- 4H-silicon carbide, C_Si-Si_C associate, 4H, q = +1, Cs symmetry: PBEsol at r2SCAN's lattice mean distance from C to 3 C neighbours (for the defect's C, 96-site cell, one k-point) 1.633 Å, bond length Si-C (at the defect, 96-site cell, one k-point) 1.854 Å